rev-vdW-DF2 run on ordered Hf0.5Ti0.5Se2 (P-3m1), neutral hafnium monovacancy (VHf), 24-atom host supercell finished: N(E) within ~0.4 eV of EF = 0.516 states/eV per atom
PBE+D4 run on AgBr2Cu (R3m), substitutional mercury impurity at the silver site (HgAg), 1-in-7 replacement finished: total spin moment per cell = 0.907 Bohr magnetons, largest single-site spin moment (m_max) = 0.122 Bohr magnetons